Computed values

Crystal & Space group & Theory & Remark & Result \\
\hline
Sc2Hf2O7 & Fd-3m, cubic & r2SCAN & doubtful & hole effective mass (harmonic mean over directions) 0.796 mₑ \\
In5P2As3 & I-4m2, tetragonal & r2SCAN & - & hole effective mass (harmonic mean over directions) 0.084 mₑ \\
Zn3WN4 & I-42m, tetragonal & r2SCAN & doubtful & hole effective mass (harmonic mean over directions) 0.856 mₑ \\
LiBeAs & P63mc & BEEF-vdW & - & hole effective mass (harmonic mean over directions) 0.234 mₑ; elastic modulus C13 23.56 GPa; elastic modulus C33 136.5 GPa; elastic modulus C44 59.31 GPa \\
Sn4Te2S3Se3 & P3m1, trigonal & r2SCAN+D3(BJ) & - & hole effective mass (harmonic mean over directions) 0.540 mₑ \\
Mg2Zn3SSe4 & Cm, monoclinic & PBEsol & - & hole effective mass (harmonic mean over directions) 0.364 mₑ; polycrystalline shear modulus in the Voigt-Reuss-Hill approximation 22.22 GPa; isotropic Young's modulus in the Voigt–Reuss–Hill (VRH) scheme 59.27 GPa; ν_VRH 0.334; aggregate compressional wave velocity VP 4.572 km s⁻¹; polycrystalline shear wave velocity 2.285 km s⁻¹ \\
Mg2Zn3Se2Te3 & R3m & MGGAC & - & hole effective mass (harmonic mean over directions) 0.387 mₑ \\
PbLu2O4 & Cmcm & r2SCAN+rVV10 & - & hole effective mass (harmonic mean over directions) 0.946 mₑ \\
LiMg2AlSe4 & I-4, tetragonal & r2SCAN & doubtful & hole effective mass (harmonic mean over directions) 0.674 mₑ \\
Ag3Tl2BiO6 & C2/m, monoclinic & BLYP & - & hole effective mass (harmonic mean over directions) 2.322 mₑ \\
InGa5AlAs7 & R3m, rhombohedral & PBEsol & doubtful: the gap is so narrow that the bands may be inverted & hole effective mass (harmonic mean over directions) 0.092 mₑ \\
Pb2CdSe2Te & P3m1, trigonal & PBEsol & doubtful: the gap is so narrow that the bands may be inverted & hole effective mass (harmonic mean over directions) 0.384 mₑ \\
Lu2CN2O2 & P63/mmc, hexagonal & HLE16 & - & hole effective mass (harmonic mean over directions) 3.632 mₑ \\
MgGeN2 & P3m1 & TASK & doubtful & hole effective mass (harmonic mean over directions) 1.011 mₑ \\
ScAlBi2O6 & Cm, monoclinic & r2SCAN+D3(BJ) & - & hole effective mass (harmonic mean over directions) 3.024 mₑ; highest phonon frequency at q = 0 for the cell used in the calculation 609.6 cm-1 \\
Li3Zr3PdPt2Ga3 & Imm2, orthorhombic & BLYP & doubtful & hole effective mass (harmonic mean over directions) 0.847 mₑ \\